First-principles data

We ran PBEsol on r2SCAN geometries on the model's 6 W atoms bonded to six W and two O in the electrode in a stack of amorphous Al₂O₃ capacitor with W(110) electrodes and 6.2 excess O atoms per nm² (remark: atoms' shifts narrowly missed their lab check; one small model of the interface; the stack has a lower, rebuilt form) and found that its mean initial-state W 4f binding energy shift relative to the electrode-interior average is 0.35 eV, its minimum initial-state W 4f core-level shift relative to the mean line inside the electrode is 0.30 eV and its maximum initial-state contribution to the W 4f binding-energy shift, measured from the mean line inside the electrode is 0.42 eV.